Simulation summary

HSE06 on r2SCAN geometries predicts that W interstitial in a-GeSe (q = +5 e, Fermi level in mid-gap, arithmetic mean over the global-minimum sites of the cells) (remark: not checked against measurements; a learned potential made the glass) has a solution energy relative to a free tungsten atom of -4.26 eV. r2SCAN gives an excess Ag atom dissolved in porous OSG (SiCOH) at two methyl groups per three Si (q = -1 e, Fermi level in mid-gap, arithmetic mean over the global-minimum sites of the cells) (remark: not checked against measurements; the glass is a bond-switching model) a solution energy with bulk silver as the reference state of 4.04 eV and a solution energy relative to a free silver atom of 1.17 eV. RPBE on r2SCAN geometries predicts that a sodium-for-hafnium substitution in HfB₂ in P6/mmm (remark: not checked against measurements; may not be converged with the cell's size) has a defect formation energy of dissolved Na, chemical potentials fixed by bulk Na and bulk Hf of 3.96 eV. RPBE on rescaled r2SCAN geometries gives F bound to the C vacancy in Ti₂CN in I4₁/amd (F coordinated by 6 Ti, one N_C antisite, vacancy formation included, F from HF releasing H₂, removed C referenced to elemental C) (remark: not checked against measurements) an E_sol (no ZPE) of 0.25 eV and a ΔE_sol (with r2SCAN ZPE correction) of 0.19 eV. r2SCAN predicts that an iron-for-niobium substitution in Nb₄N₃ in I4/mmm (most stable of the symmetry-inequivalent sites, chemical-potential limits from the pure elements or the onset of spontaneous vacancies, other compounds neglected) (remark: not checked against measurements) has a solution energy of Fe under Nb-rich conditions, relative to bulk Fe of 1.87 eV and a solution energy of Fe under N-rich conditions, relative to bulk Fe of 0.24 eV. r2SCAN gives interstitial Cr in a-SiN:H with 20 at.% H (q = +3 e, Fermi level in mid-gap, arithmetic mean over the global-minimum sites of the cells) (remark: not checked against measurements; the glass is a bond-switching model; the glass settled further in some cells; the guest binds to a flaw of the glass in some cells) a solution energy with bulk chromium as the reference state of 4.37 eV and a solution energy relative to a free chromium atom of 0.89 eV. PBEsol on r2SCAN geometries predicts that a gallium-for-gold substitution in Al₂Au in Fm3̄m (remark: not checked against measurements) has a defect formation energy of dissolved Ga, chemical potentials fixed by bulk Ga and bulk Au of 1.41 eV. PBEsol on r2SCAN geometries gives Cr on Co's site in CoSi2 in Fm-3m (remark: not checked against measurements) a defect formation energy of dissolved Cr, chemical potentials fixed by bulk Cr and bulk Co of 2.65 eV. PBEsol on r2SCAN geometries gives a-SiO₂ with one OH per six Si and one extra Co atom (q = +2 e, Fermi level in mid-gap, arithmetic mean over the global-minimum sites of the cells) (remark: not checked against measurements; the glass is a bond-switching model) a solution energy with bulk cobalt as the reference state of 4.20 eV and a solution energy relative to a free cobalt atom of -1.62 eV. r2SCAN predicts that a substitutional palladium impurity in Ta in P4₂/mnm (lowest-energy inequivalent site) (remark: not checked against measurements) has an E_sol(Pd) vs. bulk Pd of -0.82 eV. r2SCAN gives Ar trapped at a vacancy of N in Ta2N in P-31m (the lowest of the inequivalent N sites, Ar next to 4 Ta and 2 N, host Ta displaced off the lattice sites, including the vacancy's formation, Ar taken from Ar gas, removed N referred to the pure element) (remark: not checked against measurements) an E_sol (no ZPE) of 13.92 eV and a ZPE-corrected solution energy of 13.98 eV. DD-PBE0 on r2SCAN geometries gives interstitial Co in Si-rich a-SiN:H (13 at.% H) (q = +3 e, Fermi level in mid-gap, arithmetic mean over the global-minimum sites of the cells) (remark: not checked against measurements; the glass is a bond-switching model; charge or spin leaves the guest in some cells; an electronic state is unsure; this method may prefer other sites) a solution energy relative to a free cobalt atom of 1.33 eV. PBEsol on r2SCAN geometries gives a scandium-for-niobium substitution in NbSi₂ in P6₂22 (Δμi ≤ 0 and vacancy E_f ≥ 0 as the only bounds on the rich limits, no limits from other compounds) (remark: not checked against measurements) a solution energy of Sc under Nb-rich conditions, relative to bulk Sc of 0.44 eV and a solution energy of Sc under Si-rich conditions, relative to bulk Sc of -1.54 eV. optB86b-vdW on r2SCAN geometries gives an indium-for-molybdenum substitution in MoC in P6̄m2 (remark: not checked against measurements) a defect formation energy of dissolved In, chemical potentials fixed by bulk In and bulk Mo of 5.23 eV. PBEsol on r2SCAN geometries predicts that a molybdenum interstitial in NiSi₂ in Fm3̄m (remark: not checked against measurements) has an E_sol(Mo) vs. bulk Mo of -0.03 eV. optB86b-vdW on r2SCAN geometries predicts that a manganese-for-iridium substitution in IrSi in Pnma (Δμi ≤ 0 and vacancy E_f ≥ 0 as the only bounds on the rich limits, no limits from other compounds) (remark: not checked against measurements) has a solution energy of Mn under Ir-rich conditions, relative to bulk Mn of 0.57 eV and a solution energy of Mn under Si-rich conditions, relative to bulk Mn of -0.72 eV.